Calculated properties

According to r²SCAN+rVV10 shifted to the HSE06 gap, Sr2BiInS5 [Cmc21] has a calculated absorption onset relative to the band gap of 0.60 eV, a direct-transition absorption onset at α = 10 × 10⁴ cm⁻¹ of 3.42 eV, an α at 589 nm (direct transitions only) of 0.00 per μm and an ideal solar conversion efficiency of a 0.5 micron thick PV cell without phonon-assisted absorption of 5.1 %. At the r²SCAN level, Ti8ON7 [No. 225] shows a volume-normalized absorption cross section of a small nanosphere in water (400–700 nm) of 44 μm²/μm³ and a volume-normalized absorption cross section of a small nanosphere in water (700–1350 nm) of 2.8 μm²/μm³. According to r²SCAN, Ag4(SeO4)I2 [No. 33] has a calculated direct band gap of 1.30 eV and a calculated fundamental gap including spin–orbit effects of 1.24 eV. At the r²SCAN level, MoPt6Ga [No. 123] (remark: metallic, and in good metals electrons carry most of the heat) shows a K/μ of 2.98, a longitudinal elastic wave velocity (vl) of 4.48 km/s, a shear wave velocity of 2.15 km/s, a mean sound velocity vm of 2.42 km/s, a Debye temperature (ΘD) of 291 K and a minimum lattice contribution to the thermal conductivity of 0.80 W/(m K). According to HSE, Ni2PdCuN [No. 123] has a largest sphere-integrated Ni moment magnitude of 0.95 μB and a largest sphere-integrated Pd moment magnitude of 0.22 μB. At the r²SCAN level, MnIrCuGa [No. 216] shows a mean net atomic charge of Mn from Bader analysis of 0.84 e, a mean net atomic charge of Ir from Bader analysis of -1.36 e, a mean net atomic charge of Cu from Bader analysis of 0.01 e and a mean net atomic charge of Ga from Bader analysis of 0.52 e. At the r²SCAN shifted to the HSE06 gap level, AgSO3F (silver fluorosulfonate) [No. 4] shows a direct-transition absorption onset at α = 1 × 10⁴ cm⁻¹ of 5.47 eV, a calculated absorption onset relative to the band gap of 1.07 eV, a direct-transition absorption onset at α = 10 × 10⁴ cm⁻¹ of 8.07 eV, an α at 589 nm (direct transitions only) of 0.00 per μm and an ideal solar conversion efficiency of a 0.5 micron thick PV cell without phonon-assisted absorption of 0.0 %. At the r²SCAN level, Ca2Pt4CuSi3 [No. 115] shows a formation energy of -0.9 eV/atom.